Q: What does HSE06 on r2SCAN geometries give for an O atom (bonded to 3 Ga at 1.79 to 1.93 Å) in amorphous In-Ga oxide (In:Ga = 1:2) (defect-free, quenched sample 4) (remark: such values missed their lab check; a learned potential made the glass; the sign means little, as η is near 1)?
A: The ¹⁷O QCC (C_Q) is 4.79 MHz.